Computed values

RbRh2As2 (I4/mmm) by phonons alone in r2SCAN, at 300 K -> electronic mean free path ℓ at T = 300 K calculated with r²SCAN 11.5 nm
monoclinic Sr₃Rh (C2/m) by phonons alone in r2SCAN, at 300 K -> electronic mean free path ℓ at T = 300 K calculated with r²SCAN 14.4 nm
tetragonal Ti₄TaN₅ (I4/m) by phonons alone in r2SCAN, at 300 K -> electronic mean free path ℓ at T = 300 K calculated with r²SCAN 3.0 nm
tetragonal Au₅CdSi (P4/mmm) by phonons alone in r2SCAN, at 300 K -> electronic mean free path ℓ at T = 300 K calculated with r²SCAN 9.8 nm
antiperovskite Sc₃InN by phonons alone in r2SCAN, at 300 K -> electronic mean free path ℓ at T = 300 K calculated with r²SCAN 9.8 nm
trigonal MgZr₂N₃ (P3̄m1) by phonons alone in r2SCAN, at 300 K -> electronic mean free path ℓ at T = 300 K calculated with r²SCAN 2.9 nm
NiBeSi (Pnma) by phonons alone in r2SCAN, at 300 K -> electronic mean free path ℓ at T = 300 K calculated with r²SCAN 17.8 nm
hexagonal DyCuAl (P6̄2m) by phonons alone in r2SCAN, at 300 K -> electronic mean free path ℓ at T = 300 K calculated with r²SCAN 4.7 nm